First-principles data

formula; space group; system; functional; calculated band gap Eg [eV]
niobium tetrafluoride; #139; free-standing 2D crystal, 2 layers; r2SCAN+rVV10; 0.00